Simulation summary

formula & symmetry & theory & result \\
\hline
Sr$_2$ScReO$_6$ & I4/m, tetragonal & HSE06 & theoretical E$_g$ 0.27 eV \\
Li$_3$Ni$_4$MnO$_8$ & P-1, triclinic & r2SCAN & formation enthalpy -1.66 eV atom⁻¹ \\
VOsB$_4$ & Pmma, orthorhombic & PBE & formation enthalpy -0.40 eV atom⁻¹ \\
Cr$_2$S$_2$BrCl & Pmm2, orthorhombic & r²SCAN+rVV10 fit to orders, Monte Carlo & T$_C$ (energy-mapping method) 179 K \\